According to r2SCAN, a neutral platinum-site vacancy (VPt) (site 3 of 4) in tetragonal Pt₉MnZr₂ (P4/mmm, No. 123) (24-atom cell, from the pure elements) has an E_f of 2.2 eV.

At the MACE-MPA-0 (machine-learned potential) level, the (110) surface of orthorhombic InLa₃Ge (Fmmm, No. 69) (11.6 Å film) shows a specific surface energy of 0.9 J/m2.

According to r2SCAN, V substituting for Nb (next to 2 Cu and 12 Nb) in Nb3Cu2 (I4/mmm) (1 in 15) has a DOS within ~0.4 eV of EF of 0.597 states/eV per atom.

At the r2SCAN+SOC level, germanium incorporated on the carbon sublattice (GeC) (next to 1 Nb and 3 Ta) in trigonal NbTa₂SiC₄ (P3m1, No. 156) (1 in 16) (remark: doubtful: it includes the strain energy of another functional's geometry) shows an energy of substitution of 2.8 eV.

According to PBEsol, orthorhombic GaCd₂NO₂ (Cmc2₁, No. 36) has a volume per atom of 14 Å³ per atom.

At the rVV10 level, the (001) surface of cubic UB₁₂ (Fm3̄m, No. 225) (11.1 Å film) shows a workfunction of 5.2 eV. Measurements on UB12 (Fm-3m) find a work function of 2.96 eV (298 K).

According to r2SCAN, the (110) surface of orthorhombic SbPS₄ (C222₁, No. 20) (5.4 Å film) has an ionization energy of 6.2 eV.

According to MACE-MPA-0 (machine-learned potential), orthorhombic Sc₂S₂Se (Immm, No. 71) has a lowest optical-branch frequency at the BZ center (negative for an imaginary mode) of 60.52 cm^-1.